DFT results

Crystal	Symmetry	System	Functional	Remark	Result
wurtzite AlN	P63mc	B on Al's site next to interstitial N, in its lowest form at each charge	HSE06 hybrid DFT	the spin is unsure; not checked against measurements	algebraically smallest eigenvalue of Pij, the elastic dipole tensor, in the +1 charge state with EF at the valence-band edge (positive if the crystal expands) -6.7 eV; intermediate principal value of the elastic dipole tensor (positive = expansive) for charge state +1, Fermi level at the VBM 2.4 eV; maximum eigenvalue of the elastic dipole tensor Pij for q = +1 and EF = E_VBM (positive = expansive) 8.4 eV
α-titanium	-	substitutional Ge impurity	RPBE	the same calculation in PBEsol missed its lab check	algebraically smallest eigenvalue of Pij, the elastic dipole tensor (positive if the crystal expands) -3.4 eV; intermediate eigenvalue of the elastic dipole tensor (positive for lattice expansion) -3.4 eV; maximum eigenvalue of the elastic dipole tensor Pij (positive = expansive) -2.7 eV
4H-silicon carbide	-	antisite C on the Si sublattice next to C-site O, in its lowest form at each charge	HSE06 hybrid DFT	not checked against measurements	algebraically smallest eigenvalue of Pij, the elastic dipole tensor, in the +2 charge state with EF at the valence-band edge (positive if the crystal expands) -26.4 eV; intermediate principal value of the elastic dipole tensor (positive = expansive) for charge state +2, Fermi level at the VBM -15.8 eV; maximum eigenvalue of the elastic dipole tensor Pij for q = +2 and EF = E_VBM (positive = expansive) 4.5 eV
wurtzite GaN	P63mc	Li on Ga's site next to O on N's site, in its lowest form at each charge	DD-r2SCAN	not checked against measurements	algebraically smallest eigenvalue of Pij, the elastic dipole tensor, in the -1 charge state with EF at the valence-band edge (positive if the crystal expands) -0.5 eV; intermediate principal value of the elastic dipole tensor (positive = expansive) for charge state -1, Fermi level at the VBM 0.2 eV; maximum eigenvalue of the elastic dipole tensor Pij for q = -1 and EF = E_VBM (positive = expansive) 1.3 eV